| Compound | Space group | Case | Method | E_surf [J/m²] |
|---|---|---|---|---|
| Al₃NiHf₂ (022̄1) surface | #166 | ISPIN = 1 | r²SCAN | 1.97 |
| Co₆Ta₇ μ phase (0001) surface | - | - | r²SCAN | 2.72 |
| Ag2VO2(PO4) | C2/m | (100) surface | r²SCAN | 0.42 |
| Zn₂Si₂AsP₃ (001) surface | #5 | - | r²SCAN | 1.01 |